amorphous Ca68Ti20Fe12 by r2SCAN (remark: a learned potential made the glass; the alloy has partly unmixed; some cells are partly ordered) -> density 2.11 g/cm³